low quartz (SiO2), Hf-F pair (Hf_Si–F_i), μ_tot(q = 0) = 1 μB, μ_tot(q = -1) = 0 μB, q = 0 in a metastable atomic configuration / DD-r2SCAN (remark: such values missed their lab check) / structural relaxation energy of the q = 0 state from the atomic positions of the q = -1 state 1.90 eV / electron–phonon coupling strength (Huang–Rhys factor) in charge state 0, from the geometry of charge state -1 50 / effective phonon energy at charge 0, 0/-1 configuration coordinate 33 meV / structural relaxation energy of the q = -1 state from the atomic positions of the q = 0 state 2.24 eV / electron–phonon coupling strength (Huang–Rhys factor) in charge state -1, from the geometry of charge state 0 65 / effective phonon energy at charge -1, 0/-1 configuration coordinate 31 meV
α-Al2O3, interstitial Cu atom (Cu_i), total magnetic moment 0 μB for q = +1 and 1 μB for q = 0 / HISS (remark: one charge is never the lowest (negative U); such values missed their lab check) / structural relaxation energy of the q = +1 state from the atomic positions of the q = 0 state 2.20 eV / electron–phonon coupling strength (Huang–Rhys factor) in charge state +1, from the geometry of charge state 0 43 / effective phonon energy at charge +1, +1/0 configuration coordinate 46 meV / effective phonon energy at charge 0, +1/0 configuration coordinate 47 meV / FWHM at 0 K of the luminescence from hole capture by a centre of charge 0 0.78 eV
HfO2 (Pca21), N on O's site, on the O site with 4 Hf neighbours at a mean 2.18 Å, net spin 1 μB at charge 0 and 0 μB at charge -1, in a metastable form at charge 0 / DD-r2SCAN (remark: such values missed their lab check) / structural relaxation energy of the q = 0 state from the atomic positions of the q = -1 state 1.22 eV / electron–phonon coupling strength (Huang–Rhys factor) in charge state 0, from the geometry of charge state -1 38 / effective phonon energy at charge 0, 0/-1 configuration coordinate 27 meV / structural relaxation energy of the q = -1 state from the atomic positions of the q = 0 state 1.34 eV / electron–phonon coupling strength (Huang–Rhys factor) in charge state -1, from the geometry of charge state 0 40 / effective phonon energy at charge -1, 0/-1 configuration coordinate 29 meV
4H-SiC, F-F pair (F_C–F_i), at the k site of C, total magnetic moment 1 μ_B for q = +1 and 0 μ_B for q = 0 / HISS (remark: such values missed their lab check) / structural relaxation energy of the q = +1 state from the atomic positions of the q = 0 state 0.15 eV / electron–phonon coupling strength (Huang–Rhys factor) in charge state +1, from the geometry of charge state 0 2.1 / effective phonon energy at charge +1, +1/0 configuration coordinate 48 meV / structural relaxation energy of the q = 0 state from the atomic positions of the q = +1 state 0.15 eV / electron–phonon coupling strength (Huang–Rhys factor) in charge state 0, from the geometry of charge state +1 2.0 / effective phonon energy at charge 0, +1/0 configuration coordinate 45 meV
diamond cubic Si, Se-Ni pair (Se_Si–Ni_i), total magnetic moment 0 μB for q = +2 and 1 μB for q = +1 / DD-r2SCAN (remark: such values missed their lab check) / structural relaxation energy of the q = +2 state from the atomic positions of the q = +1 state 0.06 eV / electron–phonon coupling strength (Huang–Rhys factor) in charge state +2, from the geometry of charge state +1 3.0 / effective phonon energy at charge +2, +2/+1 configuration coordinate 19 meV / structural relaxation energy of the q = +1 state from the atomic positions of the q = +2 state 0.05 eV / electron–phonon coupling strength (Huang–Rhys factor) in charge state +1, from the geometry of charge state +2 3.2 / effective phonon energy at charge +1, +2/+1 configuration coordinate 16 meV
ZB GaAs, Zn-vacancy pair (ZnGa–VGa), total magnetic moment 2 μB for q = 0 and 1 μB for q = -1 / DD-r2SCAN (remark: the same atoms are lower as another defect; it has rearranged away from the named sites; such values missed their lab check) / structural relaxation energy of the q = -1 state from the atomic positions of the q = 0 state 0.68 eV
wurtzite GaN (P6_3mc), F-Ge pair (FN–GeGa), total magnetic moment 1 μB for q = +2 and 0 μB for q = +1 / HISS (remark: one charge is never the lowest (negative U); the pair isn't bound at some charges; such values missed their lab check) / structural relaxation energy of the q = +2 state from the atomic positions of the q = +1 state 1.08 eV / electron–phonon coupling strength (Huang–Rhys factor) in charge state +2, from the geometry of charge state +1 30 / effective phonon energy at charge +2, +2/+1 configuration coordinate 33 meV / structural relaxation energy of the q = +1 state from the atomic positions of the q = +2 state 1.12 eV / electron–phonon coupling strength (Huang–Rhys factor) in charge state +1, from the geometry of charge state +2 30 / effective phonon energy at charge +1, +2/+1 configuration coordinate 34 meV
wurtzite AlN (P6_3mc), vanadium replacing Al, total magnetic moment 2 μB for q = 0 and 3 μB for q = -1 / HISS (remark: such values missed their lab check) / structural relaxation energy of the q = 0 state from the atomic positions of the q = -1 state 0.91 eV / electron–phonon coupling strength (Huang–Rhys factor) in charge state 0, from the geometry of charge state -1 10 / effective phonon energy at charge 0, 0/-1 configuration coordinate 84 meV / structural relaxation energy of the q = -1 state from the atomic positions of the q = 0 state 0.88 eV / electron–phonon coupling strength (Huang–Rhys factor) in charge state -1, from the geometry of charge state 0 11 / effective phonon energy at charge -1, 0/-1 configuration coordinate 76 meV
β-Si3N4 (P6_3/m), B-Si pair (BSi–SiN), N sublattice position coordinated by 3 Si atoms, mean separation 1.73 Å, total spin magnetization 1 μB (charge state -1), 0 μB (charge state -2), metastable state of the -2 defect / HSE06 hybrid DFT (remark: one charge is never the lowest (negative U); the same atoms are lower as another defect; such values missed their lab check) / structural relaxation energy of the q = -1 state from the atomic positions of the q = -2 state 0.72 eV / electron–phonon coupling strength (Huang–Rhys factor) in charge state -1, from the geometry of charge state -2 9.5 / effective phonon energy at charge -1, -1/-2 configuration coordinate 65 meV / structural relaxation energy of the q = -2 state from the atomic positions of the q = -1 state 0.72 eV / electron–phonon coupling strength (Huang–Rhys factor) in charge state -2, from the geometry of charge state -1 9.4 / effective phonon energy at charge -2, -1/-2 configuration coordinate 65 meV
cubic Y2O3 (Ia-3), Sn replacing Y (SnY), on Y bonded to 6 O at 2.28 Å on average, magnetization 0 μB per cell at charge +1 and 1 μB per cell at charge 0 / HSE06 hybrid DFT (remark: one charge is never the lowest (negative U); from an extrapolated curve; such values missed their lab check) / structural relaxation energy of the q = 0 state from the atomic positions of the q = +1 state 1.09 eV / electron–phonon coupling strength (Huang–Rhys factor) in charge state 0, from the geometry of charge state +1 22
InGaZnO4 (P2/m), Li-F pair (Li_Zn–F_i), cation-ordered cell, M = 4 μB at charge +2, M = 3 μB at charge +1 / HISS (remark: the same atoms are lower as another defect; from an extrapolated curve; such values missed their lab check) / structural relaxation energy of the q = +2 state from the atomic positions of the q = +1 state 1.23 eV / electron–phonon coupling strength (Huang–Rhys factor) in charge state +2, from the geometry of charge state +1 44
bixbyite In2O3 (Ia-3), C on O's site, net spin 1 μB at charge +3 and 0 μB at charge +2 / DD-r2SCAN (remark: it has rearranged away from the named sites; a lower state was found; one charge is never the lowest (negative U); from an extrapolated curve; such values missed their lab check) / structural relaxation energy of the q = +2 state from the atomic positions of the q = +3 state 1.05 eV / electron–phonon coupling strength (Huang–Rhys factor) in charge state +2, from the geometry of charge state +3 50
cubic diamond (C), vanadium on a lattice site, total magnetic moment 0 μB for q = +1 and 1 μB for q = 0 / HSE06 hybrid DFT (remark: such values missed their lab check) / structural relaxation energy of the q = +1 state from the atomic positions of the q = 0 state 0.34 eV / electron–phonon coupling strength (Huang–Rhys factor) in charge state +1, from the geometry of charge state 0 7.6 / effective phonon energy at charge +1, +1/0 configuration coordinate 45 meV / structural relaxation energy of the q = 0 state from the atomic positions of the q = +1 state 0.78 eV / electron–phonon coupling strength (Huang–Rhys factor) in charge state 0, from the geometry of charge state +1 23 / effective phonon energy at charge 0, +1/0 configuration coordinate 34 meV
zinc-blende SiGe, Ga-vacancy pair (GaSi–VGe), ordered alloy, total magnetic moment 0 μB for q = +1 and 1 μB for q = 0 / HISS (remark: the same atoms are lower as another defect; such values missed their lab check) / structural relaxation energy of the q = +1 state from the atomic positions of the q = 0 state 0.18 eV / electron–phonon coupling strength (Huang–Rhys factor) in charge state +1, from the geometry of charge state 0 15 / effective phonon energy at charge +1, +1/0 configuration coordinate 12 meV / structural relaxation energy of the q = 0 state from the atomic positions of the q = +1 state 0.06 eV / electron–phonon coupling strength (Huang–Rhys factor) in charge state 0, from the geometry of charge state +1 6.5 / effective phonon energy at charge 0, +1/0 configuration coordinate 10 meV